{"compound": "Al3Zr", "space_group": "Pm-3m, cubic", "system": "antisite mixing between the sublattices, S_LRO = 0.00, versus 1 for the ordered crystal and 0 for random site occupancy", "method": "PBEsol", "remark": "the lattice partly rebuilt itself on relaxing; a cell changed shape, which a film might not allow", "smallest nearest-neighbour separation between zirconium atoms [angstrom]": 2.88, "closest Zr···Al contact [angstrom]": 2.68, "smallest nearest-neighbour separation between aluminum atoms [angstrom]": 2.53}